DFT results

Compound, Symmetry, System, Theory, Remark, Result
Na2PdS2, Cmc2_1, -, HSE06, -, calculated electronic band gap 2.0 eV
diaspore (aluminium oxide hydroxide), Pnma, -, "the study of doping limits (r2SCAN+rVV10, against HSE06's band edges)", -, CBM energy minus n-type Fermi-level pinning energy 3.56 eV; p-type doping limit above the VBM 0.98 eV
(211) ditantalum boride surface, I4/mcm, -, r2SCAN, -, E_surf 3.2 J/m²
SrZn7Si8Sb4As12, P1, spin polarisation off, r2SCANh, -, calculated electronic band gap 1.3 eV
wurtz-stannite Cu2MgSiS4, -, -, "r2SCAN, without spin-orbit coupling, averaged at 300 K, over all directions", -, average hole effective mass 1.31 m_e
tantalum(III) nitride, P-62m, -, r2SCAN+rVV10, -, total magnetic moment per atom 0.0 μB per atom
(110) Ba24Sr11ScO36 surface, Pmm2, -, r2SCAN, -, work function φ 1.9 eV
SrLaAgS3, C2/m, -, r2SCAN, -, B_0 56 GPa
BaAg2GeS4, I-42m, "gap: HSE06, wavelength: 589, thickness: 500", "r2SCAN with independent particles and HSE06's gap, at 589 nm", -, refractive index at 589 nm (for photon energies below the direct gap) 2.54; refractive-index anisotropy Δn at 589 nm (when below the direct energy gap) 0.205
Sc3NiAl3Si2, P-62m, -, r2SCAN, -, V/N 16 Å³ per atom
Ra5Si2N6, P2_12_12_1, -, r2SCAN, -, total magnetic moment per atom 0.0 μB per atom
MnNi4Zn3, I4/mmm, (101) surface, r2SCAN, "on the MnNi2Zn side of (101), S next to Mn, H to Mn and Ni", activation barrier E_a for H2S(ads) dissociation calculated with the r2SCAN functional 0.00 eV; transition-state (TS) energy for H2S splitting at the r2SCAN level -0.449 eV